Simulation summary

r2SCAN gives Zr at the Σ3 (112)[1-10] symmetric tilt grain boundary in bcc W (most stable site, one solute atom per 0.74 nm²) a distance between the zirconium solute and its closest tungsten neighbor of 2.80 Å, a Bader charge on the Zr solute atom of 1.34 e, a Hirshfeld magnetic moment of the Zr solute of 0.00 μB and a volume of the Voronoi polyhedron around the Zr solute of 17.3 Å^3.